Simulation summary

HfO2 (Pca21), N on O's site next to Sc on Hf's site, charge +3, spin 1/2, on the O site with 3 Hf at a mean 2.10 Å, about C1 symmetry, nucleus: Sc with 6 O at 1.96 to 2.27 Å and 1 N at 2.29 Å, part of the defect, 2.29 Å from the atom with the most spin by PBEsol on HSE06 geometries (remark: the electron may be partly the host's own) → net unpaired spin inside the atomic Voronoi polyhedron 0.025 electrons
4H-SiC, defect pair of boron substituting for silicon and vanadium substituting for silicon, 4H polytype, charge -1, spin 1/2, on the hexagonal site of Si and the quasi-cubic site of Si, about C1 symmetry, nucleus: Si with 4 C at 1.86 to 1.89 Å, 3.09 Å from the atom with the most spin by r²SCAN on HSE06 geometries → net unpaired spin inside the atomic Voronoi polyhedron 0.010 electrons